{"formula": "iridium monosilicide (IrSi)", "sg": "Pnma", "case": "iodine interstitial defect, I on the Si site with the host atom pushed off it, p(I2) = 1 bar, assuming no compound formation", "xc": "r2SCAN meta-GGA", "remark": "not checked against measurements; the lowest interstitial has a host atom off its site, which may take a high barrier to reach; the small cell strains the interstitial, raising its energy", "log10 of the solubility in I atoms per host atom (100 °C)": -84.4, "log10 of the solubility in I atoms per host atom (400 °C)": -48.9, "log10 of the solubility in I atoms per host atom (800 °C)": -32.4}